Simulation summary

When tetragonal cobalt aluminum germanide Co<sub>4</sub>Al<sub>3</sub>Ge [#123] (-1% biaxial strain in the (001) plane) is calculated with PBEsol, the density of states N(E) averaged over approximately E<sub>F</sub> ± 0.2 eV is 0.494 states/eV per atom, the spin polarization ratio near the Fermi energy is 24.90 %, the maximum local spin moment is 0.537 Bohr magnetons, the strain-induced change in total energy is 1.719 meV/atom and the half-trace of the in-plane stress tensor (compression negative) is -2.708 GPa.

We ran r2SCAN+D3(BJ) on rhombohedral lithium silver bismuth fluoride Li<sub>2</sub>AgBiF<sub>6</sub> [#146] (remark: doubtful: it includes the strain energy of another functional's geometry) and found that its enthalpy of formation is -2.57 eV atom⁻¹.